With DFT-HSE06, we obtain for Rh_Hf in monoclinic hafnia (spin state with total moment 0 μB for defect charge -1 and 1 μB for defect charge -2) (remark: the host also self-traps holes; such values missed their lab check) an emission FWHM at 0 K for hole capture in charge state -2 of 0.57 eV.

Calculations on Os on Ga's site in wurtzite GaN (space group P63mc) (net spin 1 μB at charge +2 and 0 μB at charge +1) with DD-r²SCAN (remark: such values missed their lab check) yield a FWHM at 0 K of the luminescence from electron capture by a centre of charge +2 of 0.40 eV and an emission FWHM at 0 K for hole capture in charge state +1 of 0.39 eV.